antipolar o-Hf$_{0.5}$Zr$_{0.5}$O$_{2}$ (100) film (Pbca, freestanding, 6 cation layers thick), 10.0 x 5.2 x 5.1 Å reference cell for hkl, interleaved Hf and Zr planes, top and bottom surfaces each with 4 H$_{2}$O adsorbed per 27 Å² cell
functional: PBEsol on r²SCAN+rVV10 geometries
remark: not checked against measurements
E$_{rel}$ w.r.t. monoclinic P21/c bulk and H$_{2}$O(g) at 0 K: -250.4 meV per cation
energy of the uncleaved crystal above the bulk monoclinic phase (space group P21/c): 40.9 meV per cation

free-standing ($\bar{1}$11) slab of monoclinic (P21/c) HfO$_{2}$ with 5 cation layers, 4 H$_{2}$O adsorbed on each surface per 44 Å² cell
functional: PBEsol on r²SCAN+rVV10 geometries
remark: not checked against measurements
E$_{rel}$ w.r.t. monoclinic P21/c bulk and H$_{2}$O(g) at 0 K: -141.1 meV per cation